Simulation summary

## the fourth transition state in the aqueous cleavage of the Si-N bond of Si(NH2)2(OH)-N(SiH3)2 (a cluster model of silicon nitride) by H3PO4 with H3O⁺, 3 further explicit waters, etchant at 1 mol/L, its parts already together, associative path; at this point: H transfer
B3LYP-D4/C-PCM results
distance between the central Si and the leaving N: 1.910 angstrom
modulus of the imaginary frequency ω_i: 891 cm^-1

## an intermediate of the gas-phase ligand exchange Sc(Me-amd)Cp2 + SiH3N(CH3)2 → Sc(N(CH3)2)Cp2 + SiH3N(C(CH3)(NCH3))(CH3), singlet, with both the old and the new bonds; Me-amd: N,N'-dimethylacetamidinate
ωB97X-D3(BJ) results
Si-N bond distance (bond that forms during the reaction): 2.03 angstrom
Mayer bond order of the new Si–N bond made by the reaction: 0.55

## second transition state in the aqueous cleavage of the Si-N bond of Si(CH3)2(NH2)-NHSiH3 (a cluster model of SiCN) by F⁻ with NH4⁺, 3 further explicit waters, etchant at 1 mol/L, its parts already together, associative path; at this point: Si-N breaks
B3LYP-D4/C-PCM results
distance between the central Si and the leaving N: 2.470 angstrom
modulus of the imaginary frequency ω_i: 82 cm^-1

## second intermediate in the aqueous cleavage of the Si-N bond of Si(SiH3)2(NH2)-NHSiH3 (a cluster model of silicon-rich nitride) by water (helped by H3PO4), 3 further explicit waters, etchant at 1 mol/L, associative path; at this point: adduct
B3LYP-D4/C-PCM results
distance between the central Si and the leaving N: 2.095 angstrom
Si–O bond distance (new bond): 1.678 angstrom
bond angle between the newly attached and departing groups: 86 degrees

## second transition state (TS2) for breaking the Si-N bond of the Si3N4 model cluster SiH(OH)2-NHSiH3 with H2F3⁻(aq), 3 further explicit waters, etchant at 1 mol/L, associative path; at this point: Si-N breaks
B3LYP-D4/C-PCM results
distance between the central Si and the leaving N: 2.384 angstrom
modulus of the imaginary frequency ω_i: 119 cm^-1

## the transition state of the gas-phase ligand exchange Ti(N(CH3)2)2Cl2 + SiH2Cl2 → Ti(N(CH3)2)Cl3 + SiH2ClN(CH3)2, singlet path, step 2 of 2
ωB97X-D3(BJ) results
Si-N bond distance (bond that forms during the reaction): 1.90 angstrom
Mayer bond order of the new Si–N bond made by the reaction: 0.70

## second intermediate minimum along the reaction coordinate for Si–N scission by HF in the water-solvated silicon nitride model cluster SiF3-N(SiH3)2, 4 further explicit waters, etchant at 1 mol/L, associative path; at this point: adduct
B3LYP-D4/C-PCM results
distance between the central Si and the leaving N: 1.952 angstrom

## fifth transition state in the aqueous cleavage of the Si-N bond of Si(NH2)(OH)2-NHSiH3 (a cluster model of silicon nitride) by HF with H3PO4, 3 further explicit waters, etchant at 1 mol/L, its parts already together, associative path; at this point: Si-O breaks
B3LYP-D4/C-PCM results
distance between the central Si and the leaving N: 1.951 angstrom
modulus of the imaginary frequency ω_i: 72 cm^-1

## third intermediate in the aqueous cleavage of the Si-N bond of SiCl(OH)2-NHSiH3 (a cluster model of nitride with leftover Cl) by F⁻ with NH4⁺, 3 further explicit waters, etchant at 1 mol/L, its parts already together, associative path; at this point: adduct
B3LYP-D4/C-PCM results
distance between the central Si and the leaving N: 1.968 angstrom
Si–F bond distance (new bond): 1.636 angstrom
bond angle between the newly attached and departing groups: 88 degrees

## the fifth transition state in the aqueous cleavage of the Si-N bond of Si(OSiH3)(NH2)2-NHSiH3 (a cluster model of silicon oxynitride) by HF with H3PO4, 3 further explicit waters, etchant at 1 mol/L, its parts already together, associative path; at this point: Si-N breaks
B3LYP-D4/C-PCM results
distance between the central Si and the leaving N: 3.131 angstrom
modulus of the imaginary frequency ω_i: 49 cm^-1

## the first transition state in the aqueous cleavage of the Si-N bond of Si(NHSiH3)2(NH2)-NHSiH3 (a cluster model of silicon nitride) by F⁻ with NH4⁺, 3 further explicit waters, etchant at 1 mol/L, its parts already together, associative path; at this point: Si-F forms
B3LYP-D4/C-PCM results
distance between the central Si and the leaving N: 1.712 angstrom
modulus of the imaginary frequency ω_i: 124 cm^-1
interatomic distance r(Si-F) for the developing bond: 2.263 angstrom
angle between the incoming and leaving groups at the reaction center: 80 degrees

## IM2 along the aqueous-phase pathway for Si–N bond breaking by the H2PO4⁻ anion in the Si(NHSiH3)2(NH2)-NH2 cluster model of silicon nitride, 3 further explicit waters, etchant at 1 mol/L, associative path; at this point: adduct
B3LYP-D4/C-PCM results
distance between the central Si and the leaving N: 2.058 angstrom
Si–O bond distance (new bond): 1.782 angstrom
bond angle between the newly attached and departing groups: 178 degrees

## TS1 (aqueous Si–N cleavage by H2PO4⁻, Si(CH2SiH3)(OH)2-NHSiH3 cluster model of SiCN), 3 further explicit waters, etchant at 1 mol/L, associative path; at this point: Si-O forms
B3LYP-D4/C-PCM results
distance between the central Si and the leaving N: 1.865 angstrom
modulus of the imaginary frequency ω_i: 53 cm^-1
interatomic distance r(Si-O) for the developing bond: 2.792 angstrom
angle between the incoming and leaving groups at the reaction center: 165 degrees